DFT results

With r2SCAN+rVV10, we obtain for the reaction Si-N + HBr → Si-Br + H-N of one molecule with one Si-N bond in a-SiCN:H with 39 at.% H (modeled as Si36N22C28H54) (at one 1.79 Å bond picked for a low product, with the attacked Si bonded to 4 N, and the leaving N to 3 Si at angles of 112° and 127° to the bond, in the product) (remark: the glass is a bond-switching model) a Bader charge of the attacked Si of 3.02 e, a Bader charge of the leaving N of -2.01 e, a Bader charge of the molecule's Br of -0.72 e and a Bader charge of the transferred H of 0.45 e.